DFT results

| formula | space group | case | method | result |
|---|---|---|---|---|
| NbO2 | P21/c | (111) surface | r2SCAN meta-GGA | work function Φ 4.16 eV |
| (111)-oriented Sc<sub>2</sub>GeS<sub>4</sub> surface | Fd-3m | - | r2SCAN meta-GGA | r2SCAN molecular adsorption energy of H<sub>2</sub> -0.24 eV |
| HoCoSn | Pnma | - | r2SCAN meta-GGA | D<sub>calc</sub> 9.20 g/cc; ΔE vs. competing phases 39 meV/atom; electronic DOS g(E<sub>F</sub>) 0.52 per eV per atom |
| BSe | C2/m | - | vdW-DF-cx | total magnetic moment per atom 0.00 μB/atom |
| InTi<sub>8</sub>Sn<sub>7</sub>F<sub>48</sub> | Cmmm | - | HSE06 hybrid DFT | theoretical VBM–CBM gap 1.97 eV |
| Sc<sub>2</sub>Zr<sub>3</sub>Ir<sub>3</sub>Cu<sub>2</sub>Sn<sub>2</sub>Sb<sub>3</sub> | Imm2 | - | r2SCANh | V/N 20.6 A^3/atom |
| YInO<sub>3</sub> | R-3 | - | HSE06+D3 | theoretical E<sub>g</sub>^dir 5.12 eV; D<sub>calc</sub> 6.30 g/cc |
| TiSi<sub>5</sub>N<sub>8</sub> | Pm | - | r2SCAN meta-GGA | D<sub>calc</sub> 3.26 g/cc; ΔE vs. competing phases 83 meV/atom; E<sub>coh</sub> 6.00 eV/atom |